Calculated properties

With DFT (r2SCAN), we obtain for MgPd6Au5 (space group Cmmm) a plasma frequency ωp of 5.22 eV, a root-mean-square Fermi velocity of 7.87 ×10⁵ m/s, a ρ0 × λ of 15.4 ×10⁻¹⁶ Ω m², a smallest intraband plasma frequency of 5.16 eV, a largest principal value of ωp of 5.33 eV and a best-axis ρλ of 15.0 ×10⁻¹⁶ Ω m². Calculations on Sc4HfAu5 (space group P4/mmm) with DFT (r2SCAN) yield a MFA critical temperature Tc of 261 K, an asymptotic Curie temperature of 261 K and a bandwidth of spin-wave excitations of 336 meV.